Simulation summary

- RbPuOsO6 (space group Imma): r²SCAN calculated E$_{g}$ 0.00 eV
- ordered CaGa$_{0.2}$Al$_{0.8}$Si (space group P-6m2): r²SCAN calculated E$_{g}$ 0.00 eV